First-principles data

HSE06 gives a vacancy of N next to interstitial H in β-Si3N4 in P63/m (on the N site with 3 Si neighbours at a mean 1.73 Å, net spin 1 μB at charge +1 and 0 μB at charge 0, in a metastable form at charge +1) (remark: one charge is never the lowest (negative U); from an extrapolated curve; such values missed their lab check) a Franck–Condon relaxation energy in charge state +1 after a vertical transition from charge state 0 of 1.36 eV and a S (q = +1, from the q = 0 geometry) of 35.

HSE06 predicts that the (In_Hf–C_O) defect complex in m-HfO₂ (in its lowest form at each charge) (remark: the supercell may bias an open shell's anisotropy; not checked against measurements) has a biaxial strain coefficient of the formation energy, (001) plane, tensile strain positive, charge state q = 0 of -100 meV/% and a ∂E_form/∂ε for [100] uniaxial loading with free lateral relaxation, tensile strain positive, charge 0 of -76 meV/%.

DD-r2SCAN predicts that a Cr_Ti center in rutile TiO₂ in P4₂/mnm, tetragonal (net spin 0 μB at charge +2 and 1 μB at charge +1) (remark: depends on the cell's size) has a ΔQ (+2/+1) of 3.37 amu^½ Å and a maximum atomic displacement between charge states +2 and +1 of 0.19 Å.

r²SCAN gives (101̄1) cleavage of VSi₂ in P6₂22, hexagonal (C40 structure, a corrugated cut whose sides interlock by 0.03 Å, with Si outermost on both sides) (remark: r2SCAN probably overstates the clean faces' magnetism; this cut was chosen for its relaxed work, and a flat one may break fewer bonds) a decohesion stress at 1.4 Å opening without atomic relaxation of 17.6 GPa, a decohesion stress at 1.9 Å opening without atomic relaxation of 6.35 GPa, a decohesion stress at 2.6 Å opening without atomic relaxation of 2.87 GPa and a decohesion stress at 3.6 Å opening without atomic relaxation of 1.16 GPa.